Computed values

[DD-PBE0 on HSE06 geometries] HfO2 (Pca21), C on O's site next to Ti on Hf's site, charge +1, spin 1/2, on the O site with 3 Hf at a mean 2.10 Å, about C1 symmetry, nucleus: O with 1 C at 1.41 Å, 2 Hf at 2.18 to 2.42 Å and 1 Ti at 2.20 Å, 1.41 Å from the atom with the most spin (remark: this charge is never the stable one; the electron may be partly the host's own): isotropic ¹⁷O HFCC = -8.26 MHz, anisotropic part b of the ¹⁷O hyperfine interaction (A∥ = a_iso + 2b) = -14.2 MHz, quadrupolar coupling constant χ of oxygen-17 = -6.49 MHz, local spin population from Voronoi analysis = 0.088 electrons
[r²SCAN on HSE06 geometries] corundum (Al2O3), Ga–Ga complex (Ga_Al–Ga_Al), charge +1, spin 1/2, about C1 symmetry, nucleus: O with 3 Al at 1.85 to 2.01 Å and 1 Ga at 1.89 Å, 2.89 Å from the atom with the most spin (remark: in a test radical the isotropic part was over 25% off the all-electron value): isotropic ¹⁷O HFCC = -1.63 MHz, anisotropic part b of the ¹⁷O hyperfine interaction (A∥ = a_iso + 2b) = -4.82 MHz
[r²SCAN on HSE06 geometries] monoclinic ZrO2, C–Sr complex (C_O–Sr_Zr), charge -1, spin 1/2, on the O site with 3 Zr at a mean 2.09 Å, about C1 symmetry, nucleus: O with 1 C at 1.44 Å and 3 Zr at 2.22 to 2.25 Å, 1.44 Å from the atom with the most spin (remark: in a test radical the isotropic part was over 25% off the all-electron value): isotropic ¹⁷O HFCC = -20.6 MHz, anisotropic part b of the ¹⁷O hyperfine interaction (A∥ = a_iso + 2b) = -11.5 MHz